First-principles data

formula	case	theory	N–N bond length at the defect [Å]
aluminum nitride AlN	nearest-neighbor Y_{Al}–N_{i} pair, charge state +2, C1 symmetry	HSE06 at r2SCAN's lattice	1.184